Q: What does DFT-LDA give for tetragonal WVO4 (No. 113)?
A: The D(E) averaged from about 0.4 eV below to about 0.4 eV above E_F is 0.421 states/eV per atom.